Calculated properties

amorphous Si3N4 with 4.3 F and 4.3 NH per nm², etch step (*N)3SiF + CH3F(g) → (*N)2SiF2 + *N(CH3) (CH3F breaking the Si-N back bond), at the Si that starts bonded to F at 1.58, N at 1.73, N at 1.77 and N at 1.80 Å, whose 1.80 Å bond breaks, 1.16 nm² cell; r²SCAN+rVV10 (remark: its edge-sharing tetrahedra may be unusually reactive; one patch of a glass that a learned potential made; one site of one small amorphous model; the surface is metastable, as it has a lower form); shift in the cell's outward dipole moment in the adsorbed-product state, referenced to the surface before the step: -0.01 e Å
α-cristobalite SiO2(101) surface with 4.9 single silanol groups/nm², reaction In-O-H* + GaMe3 → In-O-GaMe2* + CH4 (next cycle's ligand exchange; following O-H* + InMe3 → O-InMe2* + CH4 and then O-InMe2* + H2O → O-InMe(OH)* + CH4 and then O-InMe(OH)* + H2O → O-In(OH)2* + CH4; the grafted In is bonded to one O and one OH of the surface), periodic cell with a 1.63 nm² cross section; r²SCAN+rVV10 (remark: the starting surface has a lower form); outward dipole of the supercell after the reaction and removal of any gaseous by-product, minus that of the pre-reaction surface: -0.21 e Å